First-principles data

formula; space group; case; measured; theory; remark; formation energy per atom [eV per atom]
tetragonal Rb2SrCdSb2 (rubidium strontium cadmium antimonide); P-4m2, No. 115; -; -; PBEsol; -; -0.60
Mg4Pt2PdCu; R-3m; -; -; PET-OMat-S (machine-learned potential); -; -0.66
orthorhombic BaYLiTe3 (barium yttrium lithium telluride); Cmcm, No. 63; -; -; BLYP; -; -1.65
monoclinic ScAgV2O7 (scandium silver vanadium oxide); C2, No. 5; -; -; MS1; doubtful: it includes the strain energy of another functional's geometry; -2.44
rhombohedral Ag6BiPS6; R3, No. 146; -; -; PBEsol+D3(BJ); -; -0.21
VPt2SSe5; Cm; -; -; rev-vdW-DF2; -; -0.47
zincblende tungsten mononitride; -; -; WN (δ, WC-type, P-6m2): formation enthalpy -24.5 kJ/mol, or -0.127 eV/atom (298 K); MACE-MPA-0 (machine-learned potential); -; 0.10
Y2SSe2; C2/m; -; -; AM05; -; -2.02
tetragonal TaAg6Sb (tantalum silver antimonide); P4/mmm, No. 123; -; -; WC; doubtful: it includes the strain energy of another functional's geometry; 0.27
tetragonal ZnSnO3 (zinc tin trioxide); P4/mbm, No. 127; -; -; PBEsol; -; -1.28
orthorhombic Ag2PbS3 (silver lead sulfide); Cmc2_1, No. 36; -; -; MS-B86bl; doubtful: it includes the strain energy of another functional's geometry; 0.02
orthorhombic intermetallic CrAg5; Cmmm, No. 65; -; -; LDA; doubtful: it includes the strain energy of another functional's geometry; 0.26
Heusler MnPd2Sb; Fm-3m; -; -; WC; doubtful: it includes the strain energy of another functional's geometry; -0.30
rhombohedral intermetallic Au2Cu3; R-3m, No. 166; -; -; r2SCAN; -; 0.04
tetragonal CaMgSb (calcium magnesium antimonide); I4/mmm, No. 139; -; -; PBEsol; -; -0.76
SnPb9Si2; P-4m2; -; -; PBEsol; -; 0.36
triclinic ordered AgAlSTe0.5Se0.5; P1, No. 1; P1 configuration, 58% heteroatomic pairs; -; HSE06; -; -0.67
trigonal ZrNbCAs; P-3m1, No. 164; P-3m1 configuration, 15% heteroatomic pairs; -; r2SCAN-L; doubtful: it includes the strain energy of another functional's geometry; -0.91
tetragonal intermetallic Ti8Pt; I4/mmm, No. 139; -; -; SCAN+rVV10; doubtful: it includes the strain energy of another functional's geometry; -0.25
trigonal Pb3ZnSeTe3; P3m1, No. 156; -; -; r2SCAN; -; -0.39
RbAgC2; P42/mmc; -; -; SevenNet-0 (machine-learned potential); -; 0.30
monoclinic ordered Mg0.5Cd0.5GeAs2; C2, No. 5; C2 configuration; -; optB88-vdW; doubtful: it includes the strain energy of another functional's geometry; -0.16
orthorhombic intermetallic Rh5PtAl6; Cmmm, No. 65; -; -; SevenNet-l3i5 (machine-learned potential); -; -1.09
trigonal TaFe2P2 (tantalum iron phosphide); P-3m1, No. 164; -; -; r2SCAN; -; -0.45
Cd6STe5; C2/m; -; -; BEEF-vdW; doubtful: it includes the strain energy of another functional's geometry; -0.26
orthorhombic TiSe5 (titanium selenide); Cmcm, No. 63; -; -; SCAN+rVV10; -; -0.64
monoclinic Sr2LuInTe4 (strontium lutetium indium telluride); P2/m, No. 10; -; -; PBEsol; -; -1.23
hexagonal intermetallic RbPbBi; P6_3mc, No. 186; -; -; RPA@r2SCAN; -; -0.29
trigonal PdNi6Si4 (palladium nickel silicide); P3m1, No. 156; -; -; MACE-MPA-0 (machine-learned potential); -; -0.41
tetragonal Zn2CrSe4 (zinc chromium selenide); P-42m, No. 111; -; -; rev-vdW-DF2; -; -0.36
tetragonal intermetallic Zn9Ni2Au; P4/mmm, No. 123; -; -; HSE06; doubtful: it includes the strain energy of another functional's geometry; -0.15
Pt3PdS8; R-3m; -; -; rMS-RPBEl; doubtful: it includes the strain energy of another functional's geometry; -0.21